First-principles data

With HSE06, we obtain for La2NP (P4/nmm) a theoretical minimum direct energy gap of 0.428 eV.
Calculations on Sr2ZrPtO6 (I4/m) with HSE06 yield a theoretical minimum direct energy gap of 3.400 eV.
Calculations on C2Cl4N3P (Cmcm, orthorhombic) (+1% biaxial strain in the (001) plane) with M06-2X yield a theoretical minimum direct energy gap of 7.615 eV.
With PBEsol, we obtain for CuLiRbAs (P21/m, monoclinic) (+2% biaxial strain in the (001) plane) a theoretical minimum direct energy gap of 0.781 eV.
Calculations on ordered BaAl0.5Ga0.5SnH (P3m1, trigonal) with PBEsol yield a theoretical minimum direct energy gap of 0.597 eV.
Calculations on MoY6O12 (R-3, rhombohedral) with GW (G0W0 from HSE06) yield a theoretical minimum direct energy gap of 4.651 eV.
Calculations on PbLi2F6 (P-31m, trigonal) with r2SCAN0 yield a theoretical minimum direct energy gap of 6.465 eV.
Calculations on K2CaBr4 (I4/mmm) with DD-PBE0 yield a theoretical minimum direct energy gap of 6.902 eV.